Simulation summary

With DD-PBE0 on HSE06 geometries, we obtain for an Os-on-Sn substitution in tetragonal rutile SnO2 (charge +3, spin 1/2, about D2h symmetry, nucleus: Sn with 6 O at 2.03 to 2.18 Å, 3.24 Å from the atom with the most spin, mean of 2 alike) (remark: the isotropic part lacks core polarization) an isotropic ¹¹⁹Sn hyperfine coupling a of -485 MHz and an axial ¹¹⁹Sn hyperfine coupling b (A∥ = a + 2b) of -26.2 MHz.